Compound & Symmetry & Method & Result \\
\hline
KNaSO4 & Cc & HSE06 & calculated lowest direct bandgap 7.12 eV \\
Sr2Fe4Cr2O11 & P1 & r²SCAN+U & average volume per atom 13.3 A^3/atom \\
Hf2AsTe & R3m & r2SCAN & theoretical density 10.66 g/cm³; ΔE vs. competing phases 168 meV/atom; cohesion energy 5.31 eV/atom; electronic density of states at the Fermi level N(EF) 0.62 per eV per atom \\
KHg2AlTe4 & I-42d & PBE & net magnetic moment μ 0.00 μB per atom \\